{"formula": "Fe2Pt3Al intermetallic", "sg": "Cmmm, No. 65", "case": "(021) surface plane", "xc": "r2SCAN", "surface energy per unit area [J/m²]": 2.0}
{"formula": "Cu2In2Se3S(001) surface", "sg": "C2, No. 5", "xc": "r2SCAN", "surface energy per unit area [J/m²]": 0.5}